Simulation summary

Compound	Space group	Theory	Remark	net magnetization [μB per atom]
tetragonal Ni-Pd-Ag-Au compound Ni2Pd4AgAu3	P4mm, tetragonal	r²SCAN+rVV10	the magnetic order is undecided	0.2
monoclinic yttrium sesquiselenide	C2/c, monoclinic	r²SCAN+rVV10	-	0.0
tetragonal SCBO	I-42m, tetragonal	r²SCAN	-	0.0
tetragonal RhTaO4 (rhodium tantalum oxide)	I4_1md, tetragonal	HSE06	-	0.0
tetragonal Ta-Co-Hg compound Ta3Co2Hg2	I4/mmm, tetragonal	r²SCAN	-	0.0
rhombohedral Sc-Zr-Mn-Al compound ScZrMnAl3	R3m, rhombohedral	r²SCAN	-	0.0
hexagonal Ca4Al2Sb2Se3	P6_3/mmc, hexagonal	r²SCAN	-	0.0
tetragonal CuBe2GaTe4 (copper beryllium gallium telluride)	I-42m, tetragonal	HSE06+D3	-	0.0
kappa-phase Hf9Mo4P	-	r²SCAN	-	0.0
trigonal MgCdZnAs2 (magnesium cadmium zinc arsenide)	P3m1, trigonal	r²SCAN	-	0.0
rhombohedral AlSbO3	R-3, rhombohedral	vdW-DF3-opt2	-	0.0
rhombohedral La2IrTe (lanthanum iridium telluride)	R-3m, rhombohedral	r²SCAN+rVV10	-	0.0
rhombohedral Zr3Sn2C2 (zirconium tin carbide)	R-3m, rhombohedral	r²SCAN	-	0.0
tetragonal CsHf4Ti2Si10Te2	P-4m2, tetragonal	r²SCAN+rVV10	-	0.0
tetragonal Rh2Pt6P3 (rhodium platinum phosphide)	I4_1md, tetragonal	r²SCAN	-	0.0
tetragonal Sr-Pd-Hg compound SrPd9Hg2	I4/mmm, tetragonal	r²SCAN	-	0.0